First-principles data

Task: estimate the PBE+D3(BJ) result for rhombohedral aluminum carbide(11-20) (film thickness 8.3 Å) (remark: doubtful: it includes the strain energy of another functional's geometry).
Answer: γ_surf 2.2 J/m^2

Q: What does HSE06+D3(BJ) give for a (110) film of ZnS (about 10 Å thick, with O for the outermost S)?
A: The electron affinity (EA) is 3.7 eV.

As measured, MnO2 (β, P42/mnm) has an electron affinity of 5.29 eV (pyrolytic, high vacuum after heat treatment).
Q: What does PBEsol give for the (001) surface of ramsdellite MnO2 in Pnma (4.6 Å film) (remark: not the ground state)?
A: The electron affinity (EA) is 5.9 eV.

In the lab, SrRuO3 (orthorhombic) shows a saturation moment per atom of 0.28 μB (low temperature).
Task: estimate the PBE result for tetragonal SRO (SrRuO3) in I4/mcm.
Answer: magnetic moment 0.4 μB per atom

Task: estimate the PBEsol result for Pt substituting for Au (site 2 of 2) in KAuCl4 in P21/c (1 in 4).
Answer: cell spin magnetic moment 1 μB and largest local magnetic moment (spin contribution) 0.466 μB

Task: estimate the MACE-MPA-0+D3(BJ) (machine-learned potential) result for hexagonal InAlO3(10-10) in P6_3/mmc (film thickness 8.5 Å).
Answer: γ_surf 1.2 J/m^2

Q: What does PBE+D3(BJ) give for a free-standing 2D crystal of CdCl2-type nickel chloride (1-layer)?
A: The magnetic moment is 0.7 μB per atom.

Q: What does SevenNet-0 (machine-learned potential) give for trigonal ordered Hg0.5Zn0.5S in P3m1?
A: The bulk modulus B_0 is 53 GPa.

Task: estimate the PBEsol result for rhombohedral ordered Hg0.5Zn0.5Se0.5Te0.5(11-20) in R3m (film thickness 4.3 Å).
Answer: E_vac − E_VBM 5.4 eV

Task: estimate the PET-MAD-S 1.6 (machine-learned potential) result for the Cu(i)⁰ defect in trigonal ordered ZrSe0.5Te1.5 in P3m1 (24-atom supercell, referenced to the pure elements) (remark: doubtful: it includes the strain energy of another functional's geometry).
Answer: defect formation enthalpy ΔH_f 0.4 eV

Q: What does SevenNet-0 (machine-learned potential) give for orthorhombic GeTiO4(1 0 0) in Cmmm (film thickness 9.7 Å)?
A: The γ_surf is 0.6 J/m^2.

Q: What does PBE give for the O(N) defect (next to 1 Ga and 3 In) in hexagonal In2GaN3 in P6_3mc (1 out of 18) (remark: doubtful: it includes the strain energy of another functional's geometry)?
A: The substitution energy is -2.4 eV.

Task: estimate the PW91 result for theta-tantalum nitride(11-20) in P-6m2 (film thickness 8.8 Å).
Answer: density of states N(E) averaged over approximately E_F ± 0.2 eV 0.502 states/eV per atom

Q: What does PBEsol give for the Ga(Cd) defect (next to 3 Se and 1 Te) in rhombohedral ordered CdS0.25Se0.25Te0.5 in R3m (1 out of 16) (remark: doubtful)?
A: The substitution energy is 0.7 eV.

Q: What does PBEsol give for the V(Ti)⁰ defect in orthorhombic TiNbSi4 in F222 (periodic cell with 36 atoms)?
A: The density of states N(E) averaged over approximately E_F ± 0.4 eV is 0.314 states/eV per atom.

Task: estimate the PBEsol result for hexagonal MgBi in P-6m2.
Answer: unit-cell parameter a 3.647 angstrom, lattice constant c 4.635 angstrom, crystal density 7.257 g/cm3, nearest-neighbor distance averaged over all atoms 3.131 angstrom and minimum atomic pair distance r_min 3.131 angstrom